Simulation summary

TaN (space group P-6m2), free-standing 1.88 nm thick (0001) film, 13 atomic layers, both faces Ta-terminated, 300 K, current along [1-100]; RPBE on rescaled r²SCAN geometries (remark: not checked against measurements; functionals differ widely on its moments); G_ball/W: 8.87 G₀/nm; specific ballistic conductance G_b/A: 0.363 ×10¹⁵ S/m²; ballistic conductance per unit area relative to bulk: 8.79; conductivity normalised by its bulk value at the same constant τ: 7.66
NiSi2 (space group Fm-3m), free-standing 3.05 nm thick (110) film, 16 atomic layers, 300 K, current along [001]; r²SCAN (remark: not checked against measurements); ballistic conductance per unit width for a Fermi level shift of -0.2 eV: 16.6 G₀/nm; ballistic conductance per unit width for a Fermi level shift of -0.1 eV: 18.0 G₀/nm; ballistic conductance per unit width for a Fermi level shift of +0.1 eV: 20.0 G₀/nm; ballistic conductance per unit width for a Fermi level shift of +0.2 eV: 21.6 G₀/nm
Mo2N (space group I41/amd), free-standing 0.75 nm thick (101) film, 12 atomic layers, both faces Mo-terminated and cut 0.94 Å above the next Mo/N layer, 300 K, current along [010]; r²SCAN (remark: not checked against measurements); ballistic conductance per unit width for a Fermi level shift of -0.2 eV: 5.46 G₀/nm; ballistic conductance per unit width for a Fermi level shift of -0.1 eV: 4.89 G₀/nm; ballistic conductance per unit width for a Fermi level shift of +0.1 eV: 4.18 G₀/nm; ballistic conductance per unit width for a Fermi level shift of +0.2 eV: 3.60 G₀/nm
AlIr (space group Pm-3m), free-standing 0.64 nm thick (110) film, 3 atomic layers, with 7.9 F atoms/nm² adsorbed in an ordered layer on the top face, 300 K, current along [1-10]; PBEsol + non-self-consistent spin-orbit coupling on rescaled r²SCAN geometries (remark: not checked against measurements); G_ball/W: 3.66 G₀/nm; specific ballistic conductance G_b/A: 0.447 ×10¹⁵ S/m²; ballistic conductance per unit area relative to bulk: 1.46; conductivity normalised by its bulk value at the same constant τ: 0.986; ballistic conductance ratio G/G_clean (same crystallographic direction): 0.715
Mo (space group Im-3m), free-standing 0.91 nm thick (111) film, 10 atomic layers, 300 K, current along [10-1]; r²SCAN (remark: not checked against measurements); G_ball/W: 6.29 G₀/nm; specific ballistic conductance G_b/A: 0.536 ×10¹⁵ S/m²; ballistic conductance per unit area relative to bulk: 0.466; conductivity normalised by its bulk value at the same constant τ: 0.182
MoP (space group P-6m2), free-standing 1.75 nm thick (0001) film, 11 atomic layers, both faces Mo-terminated, with 5.5 N atoms/nm² adsorbed in an ordered layer on the top face, 300 K, current along [1-100]; PBEsol on rescaled r²SCAN geometries (remark: not checked against measurements); G_ball/W: 10.7 G₀/nm; specific ballistic conductance G_b/A: 0.478 ×10¹⁵ S/m²; ballistic conductance per unit area relative to bulk: 0.771; conductivity normalised by its bulk value at the same constant τ: 0.413; ballistic conductance ratio G/G_clean (same crystallographic direction): 0.755
AlNi (space group Pm-3m), free-standing 1.21 nm thick (110) film, 6 atomic layers, with 8.6 F atoms/nm² adsorbed in an ordered layer on the top face, 300 K, current along [1-10]; RPBE on rescaled r²SCAN geometries (remark: not checked against measurements); G_ball/W: 14.0 G₀/nm; specific ballistic conductance G_b/A: 0.879 ×10¹⁵ S/m²; ballistic conductance per unit area relative to bulk: 0.881; conductivity normalised by its bulk value at the same constant τ: 0.687; ballistic conductance ratio G/G_clean (same crystallographic direction): 1.01
Mo3Si (space group Pm-3n), free-standing 0.78 nm thick (110) film, 9 atomic layers, both faces Si-terminated, 300 K, current along [1-10]; r²SCAN (remark: not checked against measurements); G_ball/W: 5.04 G₀/nm; specific ballistic conductance G_b/A: 0.502 ×10¹⁵ S/m²; ballistic conductance per unit area relative to bulk: 0.642; conductivity normalised by its bulk value at the same constant τ: 0.407
CoSi2 (space group Fm-3m), free-standing 0.51 nm thick (111) film, 5 atomic layers, both faces Si-terminated and cut 1.53 Å above the next Si layer, 300 K, current along [1-21]; r²SCAN (remark: not checked against measurements); G_ball/W: 5.92 G₀/nm; specific ballistic conductance G_b/A: 0.898 ×10¹⁵ S/m²; ballistic conductance per unit area relative to bulk: 1.11; conductivity normalised by its bulk value at the same constant τ: 0.927
NiSi (space group Pnma), free-standing 1.34 nm thick (010) film, 8 atomic layers, 300 K, current along [001]; PBEsol on rescaled r²SCAN geometries (remark: not checked against measurements); ballistic conductance per unit width for a Fermi level shift of -0.2 eV: 6.67 G₀/nm; ballistic conductance per unit width for a Fermi level shift of -0.1 eV: 8.19 G₀/nm; ballistic conductance per unit width for a Fermi level shift of +0.1 eV: 7.90 G₀/nm; ballistic conductance per unit width for a Fermi level shift of +0.2 eV: 7.86 G₀/nm
TaAs (space group I41md), free-standing 1.21 nm thick (100) film, 7 atomic layers, 300 K, current along [010]; r²SCAN (remark: not checked against measurements; magnetic here, unlike the bulk, perhaps spuriously; functionals differ widely on its moments); ballistic conductance per unit width for a Fermi level shift of -0.2 eV: 3.70 G₀/nm; ballistic conductance per unit width for a Fermi level shift of -0.1 eV: 3.55 G₀/nm; ballistic conductance per unit width for a Fermi level shift of +0.1 eV: 2.36 G₀/nm; ballistic conductance per unit width for a Fermi level shift of +0.2 eV: 2.65 G₀/nm
W (space group Im-3m), free-standing 0.67 nm thick (110) film, 3 atomic layers, with 7 Cl atoms/nm² adsorbed in an ordered layer on the top face, 300 K, current along [001]; r²SCAN (remark: not checked against measurements; the adsorbed atoms are so close that they probably repel and overlap); G_ball/W: 8.50 G₀/nm; specific ballistic conductance G_b/A: 0.979 ×10¹⁵ S/m²; ballistic conductance per unit area relative to bulk: 1.12; conductivity normalised by its bulk value at the same constant τ: 0.647; ballistic conductance ratio G/G_clean (same crystallographic direction): 0.770
MoSi2 (space group I4/mmm), free-standing 0.59 nm thick (101) film, 6 atomic layers, both faces Si-terminated and cut 0.99 Å above the next Mo layer, with 7.4 H atoms/nm² adsorbed in an ordered layer on the top face, 300 K, current along [1-1-1]; PBEsol on rescaled r²SCAN geometries (remark: not checked against measurements); ballistic conductance per unit width for a Fermi level shift of -0.2 eV: 2.25 G₀/nm; ballistic conductance per unit width for a Fermi level shift of -0.1 eV: 2.62 G₀/nm; ballistic conductance per unit width for a Fermi level shift of +0.1 eV: 2.93 G₀/nm; ballistic conductance per unit width for a Fermi level shift of +0.2 eV: 2.57 G₀/nm
Rh (space group Fm-3m), free-standing 0.67 nm thick (110) film, 5 atomic layers, 300 K, current along [001]; RPBE on rescaled r²SCAN geometries (remark: not checked against measurements; functionals differ widely on its moments); G_ball/W: 13.7 G₀/nm; specific ballistic conductance G_b/A: 1.55 ×10¹⁵ S/m²; ballistic conductance per unit area relative to bulk: 0.667; conductivity normalised by its bulk value at the same constant τ: 0.389; relative contribution of the majority spin channel to the total ballistic conductance: 50 %
CoSi (space group P213), free-standing 1.1 nm thick (100) film, 20 atomic layers, both faces Co/Si-terminated and cut 1.32 Å above the next Co/Si layer, 300 K, current along the less conductive in-plane <100> axis; RPBE on rescaled r²SCAN geometries (remark: not checked against measurements; functionals differ widely on its moments); ballistic conductance per unit width for a Fermi level shift of -0.2 eV: 4.60 G₀/nm; ballistic conductance per unit width for a Fermi level shift of -0.1 eV: 4.30 G₀/nm; ballistic conductance per unit width for a Fermi level shift of +0.1 eV: 3.01 G₀/nm; ballistic conductance per unit width for a Fermi level shift of +0.2 eV: 3.39 G₀/nm
AlRu (space group Pm-3m), free-standing 1.12 nm thick (111) film, 13 atomic layers, both faces Al-terminated, 300 K, current along [1-21]; r²SCAN (remark: not checked against measurements); G_ball/W: 10.5 G₀/nm; specific ballistic conductance G_b/A: 0.729 ×10¹⁵ S/m²; ballistic conductance per unit area relative to bulk: 0.533; conductivity normalised by its bulk value at the same constant τ: 0.243